DFT results

HSE06 hybrid DFT gives an O vacancy in a stack of orthorhombic Hf0.5Zr0.5O2 between TiN(111) electrodes with 5.6 more O per nm² (4.0 Å from the electrode's outer plane at interface 2, in the orthorhombic Hf0.5Zr0.5O2, at a site bonded to 2 Hf + 2 Zr, 6.3×10¹³ per cm²) (remark: one site in one model; includes a false magnetism of the electrode; only its sign was checked against measurements) a ΔΦe, positive for increasing effective work function of 0.03 eV.
DFT (PBEsol) predicts that C on O's site in a stack of monoclinic HfO2(010) between TiN(001) electrodes with 7.5 more O per nm² (1.0 Å from the electrode's outer plane at interface 1, at a site bonded to 1 Hf + 1 Ti, 9.4×10¹³ per cm²) (remark: one site in one model; the defect moves or rebonds away from this site; only its sign was checked against measurements) has a ΔΦe, positive for increasing effective work function of -0.13 eV.
LAK predicts that H interstitial in a TiN(001)/amorphous ZrO₂/TiN(001) stack containing 5.2 additional O per nm² (2.0 Å from the outermost electrode layer at interface 1, areal density 8.6×10¹³ cm⁻²) (remark: one site in one model; only its sign was checked against measurements) has a ΔΦe, positive for increasing effective work function of -0.11 eV.
r2SCAN meta-GGA gives interstitial O in a stack of monoclinic HfO2(001) between TaN(001) electrodes (3.4 Å inside the electrode from interface 1, 7.5×10¹³ per cm²) (remark: one site in one model; includes a wider rearrangement of the stack; only its sign was checked against measurements) a ΔΦe, positive for increasing effective work function of -0.01 eV.